crystal  symmetry  case  functional  remark  formation energy [eV]
Tl2HgSiSe4  I-42m  neutral H interstitial, 32-atom cell, from the pure elements  r2SCAN+rVV10+SOC  doubtful: it includes the strain energy of another functional's geometry  1.13
PtPd₄Ni₄  I4/mmm  neutral vacancy on the Ni sublattice (V(Ni)), 27-atom cell, from the pure elements  r2SCAN+rVV10  -  1.31
Sr₂ZrAlO₆  Fm3̄m  neutral Sr antisite on the Zr site (Sr(Zr)), 40-atom cell, from the pure elements  optB88-vdW  doubtful: it includes the strain energy of another functional's geometry  9.59
Cu₄Al₃  R3̄  neutral Al antisite on the Cu site (Al(Cu)) (next to 6 Al and 8 Cu), 28-atom cell, Cu-rich  DFT-LDA  doubtful: it includes the strain energy of another functional's geometry  1.01
UPdSb2  P4/nmm  neutral Pd vacancy, 32-atom cell, from the pure elements  GGA-PBEsol  -  1.11
TiSnS₄  P3̄m1  neutral vacancy on the S sublattice (V(S)) (site 4 of 4), 36-atom cell, from the pure elements  rVV10  -  1.74
Sc₃Ir₂In₃  P6̄2m  neutral vacancy on the Sc sublattice (V(Sc)), 24-atom cell, from the pure elements  SevenNet-0 (machine-learned potential)  -  2.63
ScZn3AlO6  R3m  neutral Al-on-Zn antisite (site 2 of 3), 33-atom cell, from the pure elements  r2SCAN meta-GGA  -  -1.99
TaVRuAl  F4̄3m  neutral vacancy on the Ta sublattice (v(Ta)), 32-atom cell, from the pure elements  GGA-PBEsol  -  2.78
Y₂RhAl₈  P4/mmm  neutral vacancy on the Al sublattice (V(Al)) (site 1 of 3), 33-atom cell, from the pure elements  HSE06 hybrid DFT  doubtful: it includes the strain energy of another functional's geometry  1.46
Hg₂Zn₆S₅Se₃  R3m  neutral vacancy on the S sublattice (V(S)) (site 1 of 5), 48-atom cell, from the pure elements  GGA-PBEsol  -  0.88
YSc4InN6  P3m1  neutral Sc vacancy (site 1 of 4), 36-atom cell, from the pure elements  GGA-PBEsol  -  9.49
Mg₇Sb  P6̄m2  neutral vacancy on the Mg sublattice (V(Mg)) (site 3 of 3), 48-atom cell, Mg-rich  GGA-PBEsol  doubtful  0.64
HfNb₂B₄  Immm  neutral O in an interstitial position (Oᵢ), 35-atom cell, from the pure elements  rMS-RPBEl  doubtful: it includes the strain energy of another functional's geometry  0.62
Mg₂NiAg  Fm3̄m  neutral vacancy on the Ag sublattice (V(Ag)), 32-atom cell, from the pure elements  MS-PBEl  -  0.78
NiGaAlO₄  Imma  neutral vacancy on the O sublattice (V(O)) (next to 1 Al, 1 Ga and 2 Ni), 28-atom cell, from the pure elements  r2SCAN meta-GGA  not the ground state  4.85